TiPdTe₄ (P3̄m1); PET-OMat-S (machine-learned potential); volume: 27.0 Å³ per atom
Ba2H2Br3Cl (Pm); PET-OMat-S (machine-learned potential); bulk modulus: 25 GPa
ZrAuGe2 (P4/nmm), on the lattice of ZrCuGe2; GGA-PBEsol (remark: without LO-TO splitting); top optical phonon: 265 cm⁻¹
Al₅P₃As₂ (I4̄m2); TASK; mean electron mass: 0.38 electron masses
Au₂Ga₂Se₃Te (R3m); MN15-L; calculated band gap: 0.00 eV
YZnSn₂ (P4/nmm), biaxial ε∥ = -0.5%, (001) plane; GGA-PBEsol; lowest optical phonon at the zone centre (negative if imaginary): 57.63 cm⁻¹
TiPtHg (P4/nmm); HSE; density of states within about 0.2 eV of the Fermi level: 0.508 states/eV per atom
Y₃CuSnS₇ (P6₃); r²SCAN; volume: 21.4 Å³ per atom
TiZrMoIr (F4̄3m), in the unit cell of TiTaMoIr; TPSS; density of states within about 0.2 eV of the Fermi level: 0.810 states/eV per atom; mean Fermi velocity: 3.721 10⁵ m/s
MgTiF6 (Fm-3m); GGA-PBEsol; energy of formation: -3.51 eV per atom
MgGeO₃ ilmenite, uniaxial strain ∥ [0001]: -3%, transverse dimensions constant; r²SCAN; lowest optical phonon at the zone centre (negative if imaginary): 213.2 cm⁻¹; mean electronic relative permittivity: 3.376; long-wavelength refractive index (mean over directions): 1.837; birefringence (extraordinary less ordinary index): -0.092 [observed: unstrained MgGeO3 (phase not stated): refractive index 1.755 (at 589 nm, middle principal value)]
Mg₃Hg₃Se₂S₄ (Cm), in the unit cell of Cd₃Hg₃Se₂S₄; GGA-PBEsol; lowest optical phonon at the zone centre (negative if imaginary): 28.08 cm⁻¹
As₂Te₃ (C2/m); r²SCAN+D3(BJ); lattice constant a: 7.002 Å; lattice constant b: 4.036 Å; lattice constant c: 10.25 Å; density: 6.266 g/cm³; mean distance to the nearest neighbour: 2.850 Å; mean distance from As to its 6 nearest neighbours: 2.896 Å [observed: As2Te3 (monoclinic, C2/m): density 6.25 g/cm³]
ZnHgSe2 (Cm), +2% uniaxial strain along [001]; MACE-MPA-0 (machine-learned potential); lowest optical phonon at the zone centre (negative if imaginary): 19.14 cm⁻¹
Zn₄SSeTe₂ (Cm); PET-OMat-S (machine-learned potential); bulk modulus: 49 GPa
Na₃SbSe₄ (I4̄2m); r²SCAN (remark: without LO-TO splitting); top optical phonon: 251 cm⁻¹